When Al3O3(PO4) (C2, No. 5) is calculated with r2SCAN, the ΔHf is -2.97 eV/atom.

When ZnIn5Al3SnN10 (P1, No. 1) is calculated with r2SCAN, the cell volume per atom is 13.4 Å³ per atom.